Calculated properties

* Ti-Ni-Al compound TiNiAl2 (space group P3m1, no. 156): r²SCAN+rVV10 density of states within about 0.4 eV of the Fermi energy 0.615 states/eV per atom
* TaCuGe (space group Pnma), neutral Ta-on-Cu antisite, 24-atom cell: PBEsol density of states within about 0.4 eV of the Fermi energy 0.382 states/eV per atom
* Sr-Cu compound SrCu3, (11-20)-oriented film, about 10 Å thick, with Zn for the outermost Cu: HSE06 (remark: doubtful) density of states within about 0.2 eV of the Fermi energy 0.335 states/eV per atom
* WMoGeSi3(010) slab (space group Cmcm, no. 63), 7.9 Å film: PBEsol density of states within about 0.2 eV of the Fermi energy 0.526 states/eV per atom